Calculated properties

Pb2IBrF2 [#99] / r2SCAN+rVV10 / shear modulus: 17 GPa / Young's modulus (Y): 44 GPa
AcBeGa intermetallic [#194] / r²SCAN / shear modulus: 32.4 GPa / Young's modulus (Y): 82 GPa
LuNi4Sn intermetallic [#216] / r²SCAN / shear modulus: 58.8 GPa / Young's modulus (Y): 157 GPa
GdSn3 [Pm-3m] / r²SCAN / shear modulus: 20 GPa / Young's modulus (Y): 54 GPa
RbLuV2O7 (rubidium lutetium vanadium oxide) [#146] / r²SCAN / shear modulus: 26 GPa / Young's modulus (Y): 59 GPa
YOsAl intermetallic [#62], no spin / r²SCAN / shear modulus: 40 GPa / Young's modulus (Y): 108 GPa
double perovskite Ba2CaMoO6 / r²SCAN / shear modulus: 68 GPa / Young's modulus (Y): 173 GPa
Cu2GaSe2Br [I-4m2] / r2SCAN+rVV10 / shear modulus: 23 GPa / Young's modulus (Y): 61 GPa